## BaAgAlH6 [F-43m], neutral Ag vacancy, 36-atom cell
PBEsol results
average outward relaxation of the first-neighbor shell around the defect: 0.117 angstrom
largest atomic shift in the host crystal: 0.152 angstrom

## triclinic Mg3Cd3S2Te4 [P1, no. 1], neutral Te_Cd (site 1 of 3), simulation box of 36 atoms
r2SCAN results
average outward relaxation of the first-neighbor shell around the defect: 0.177 angstrom
largest atomic shift in the host crystal: 0.347 angstrom

## tetragonal Zr2ZnIn [P4/mmm, no. 123], neutral In_Zn, simulation box of 32 atoms
r2SCAN results
average outward relaxation of the first-neighbor shell around the defect: 0.046 angstrom
largest atomic shift in the host crystal: 0.070 angstrom

## monoclinic PtSeTe [C2/m, no. 12], neutral Te_Se (site 2 of 2), simulation box of 36 atoms
r2SCAN+D3(BJ) results
average outward relaxation of the first-neighbor shell around the defect: 0.024 angstrom
largest atomic shift in the host crystal: 0.059 angstrom

## hexagonal Sc2Ni12P7 [P-6, no. 174], neutral V_P (3-fold site), simulation box of 42 atoms
r2SCAN results
average outward relaxation of the first-neighbor shell around the defect: -0.100 angstrom
largest atomic shift in the host crystal: 0.142 angstrom

## tetragonal Mg5CuNi2O8 [P4/mmm, no. 123], neutral Mg_Ni (site 2 of 2), simulation box of 32 atoms
r2SCAN results
remark: doubtful
average outward relaxation of the first-neighbor shell around the defect: -0.008 angstrom
largest atomic shift in the host crystal: 0.016 angstrom

## CrNiP [P-62m], neutral P vacancy (3-fold site), 27-atom cell
PBEsol results
average outward relaxation of the first-neighbor shell around the defect: -0.089 angstrom
largest atomic shift in the host crystal: 0.097 angstrom

## tetragonal Sc4AlN5 [I4/m, no. 87], neutral V_N (next to 2 Al and 4 Sc), simulation box of 30 atoms
r2SCAN results
average outward relaxation of the first-neighbor shell around the defect: 0.080 angstrom
largest atomic shift in the host crystal: 0.152 angstrom

## LaRuCoB2 [I-4m2], neutral La vacancy, 25-atom cell
r2SCAN results
average outward relaxation of the first-neighbor shell around the defect: 0.052 angstrom
largest atomic shift in the host crystal: 0.243 angstrom

## trigonal Hf2Ti3Nb3C4 [P3m1, no. 156], neutral Hf_Nb (site 1 of 3), simulation box of 48 atoms
r2SCAN results
average outward relaxation of the first-neighbor shell around the defect: 0.029 angstrom
largest atomic shift in the host crystal: 0.079 angstrom

## WMoSe3Te [P-6m2], neutral Se-on-W antisite, 48-atom cell
r2SCAN+rVV10 results
average outward relaxation of the first-neighbor shell around the defect: 0.094 angstrom
largest atomic shift in the host crystal: 0.156 angstrom

## monoclinic Ga3Al3N2P4 [Pm, no. 6], neutral V_Al (site 1 of 3), simulation box of 24 atoms
r2SCAN results
remark: doubtful: the result may have an error that comes from the set-up or the analysis
average outward relaxation of the first-neighbor shell around the defect: 0.314 angstrom

## monoclinic MoNbAs3 [C2/m, no. 12], neutral V_As (next to 3 Mo and 1 Nb), simulation box of 30 atoms
r2SCAN results
average outward relaxation of the first-neighbor shell around the defect: -0.082 angstrom
largest atomic shift in the host crystal: 0.200 angstrom

## cubic Sr3Nb4O12 [Im-3, no. 204], neutral V_Nb, simulation box of 38 atoms
r2SCAN results
average outward relaxation of the first-neighbor shell around the defect: 0.131 angstrom
largest atomic shift in the host crystal: 0.362 angstrom

## Ge6SSe3Te2 [P3m1], neutral Te vacancy (site 2 of 2), 36-atom cell
r2SCAN results
average outward relaxation of the first-neighbor shell around the defect: -0.202 angstrom
largest atomic shift in the host crystal: 0.397 angstrom

## Cd6ZnTe7 [R3m], neutral Cd-on-Te antisite (site 7 of 7), 42-atom cell
PBEsol results
average outward relaxation of the first-neighbor shell around the defect: 0.014 angstrom
largest atomic shift in the host crystal: 0.174 angstrom